{"compound": "copper hafnium zirconium selenide Cu4HfZrSe6", "space_group": "Pm, #6", "system": "+1.6% uniaxial strain along [010]", "method": "r2SCAN+D3(BJ)", "average volume per atom [Å³/atom]": 21.5}
{"compound": "CrGeAl2", "space_group": "I4/mmm", "system": "at 20 GPa", "method": "CHGNet 0.3.0 (machine-learned potential)", "average volume per atom [Å³/atom]": 12.7}
{"compound": "Pd5Sn intermetallic", "space_group": "Pmmn, #59", "method": "HSE06", "average volume per atom [Å³/atom]": 15.6}
{"compound": "CdMoF6", "space_group": "R-3", "method": "HSE06", "remark": "doubtful: it relaxed to a cell whose proportions differ from the given one's by over 8%", "average volume per atom [Å³/atom]": 16.7}